DFT results

transition-state theory on RPBE//r²SCAN+rVV10 predicts that the etch step (*NH)(*O)2SiF + HF(g) + HF(g) → (*O)2SiF2···*NH2 + HF(g) (HF adding across the Si-N back bond, with a second HF as the proton's relay; NH in place of one of the site's O neighbours) on silanol-terminated alpha-cristobalite SiO₂ (101) surface, 4.9 OH nm⁻², all single silanols (1.63 nm² cell) (remark: r2SCAN+rVV10 missed its lab check on barriers; the products lie above the transition state) has a log10 of the rate constant (s⁻¹) from the adsorbed state at 25 °C of 1.0, a log10 of the rate constant (s⁻¹) from the adsorbed state at 250 °C of 5.6 and a log10 of the rate constant (s⁻¹) from the adsorbed state at 600 °C of 8.0.